First-principles data

Within DFT-PBEsol, Co7AgNi2 [P3m1, trigonal] is found to have a cell volume per atom of 11 Å3/atom.
CsKCu2C4 [P4/mmm] was studied in DFT-PBEsol, where its energy at which optical absorption first reaches 10 per micrometre equals 2.152 eV, its reflectance (589 nm) equals 18.83 %, its real part of the complex refractive index at 589 nm equals 2.443, its optical extinction coefficient at a wavelength of 589 nm equals 0.428, its real part of the complex refractive index at 193 nm equals 1.619 and its optical extinction coefficient at a wavelength of 193 nm equals 0.471.